DFT results

Compound & Case & Theory & Remark & Electric quadrupole coupling constant C_Q of the O-17 nucleus [MHz] \\
\hline
low-density a-InGaZnO4 (ρ = 4.75 g/cm³) & O atom (bonded to 1 Ga and 2 Zn; 3.62 Å from the defect) at an O vacancy (charge +2; the missing O was bonded to 2 Ga and 1 Zn; nearest metals Ga at 2.5 Å, Ga at 2.9 Å, Zn at 3.0 Å, Ga at 3.6 Å and In at 3.8 Å) & LAK on r2SCAN geometries & such values missed their lab check; a learned potential made the glass & 4.67 \\